Compound & Case & Functional & Surface energy [J/m2] & observed \\
\hline
anatase titanium dioxide(110) slab & 4.0 Å film & DFT-PBEsol & 1.59 & TiO2 (anatase, I41/amd): mean surface energy = 0.74 J/m² (anhydrous surface) \\